First-principles data

crystal, case, functional, remark, Bader charge on the Re atom [e], Bader volume of Re [Å³], magnetic moment of Re [μB], shortest interatomic distance from Re [Å]
Re-for-Ta substitution in amorphous Ta36Si14N50, arithmetic mean over sites, DFT (r2SCAN), a learned potential made the glass, 0.86, 13.9, 0.0, 2.08